[a study of an altermagnet's splitting in HSE06 (with r2SCAN+U's k-mesh correction)] LiFe3O2F6 in P-421m (remark: from a coarse k-mesh): mean altermagnetic splitting in HSE06 = 0.085 eV